DFT results

DD-PBE0 on HSE06 geometries predicts that Ga on Si's site next to interstitial C in 4H-SiC (P63mc) (4H polytype, charge 0, spin 1/2, on the quasi-cubic site of Si, about Cs symmetry) has a net spin on all the C atoms of 0.77 electrons, a net spin on all the Ga atoms of 0.00 electrons and a net spin on all the Si atoms of 0.23 electrons.